Calculated properties

Task: estimate the PBEsol result for Cl substituting for Al at the Σ3 (112)[1-10] symmetric tilt grain boundary in CsCl-type IrAl (one solute atom per 0.88 nm²) (remark: not checked against measurements).
Answer: solute segregation energy to the energetically preferred site from a substitutional site in bulk IrAl (negative if bound) -0.77 eV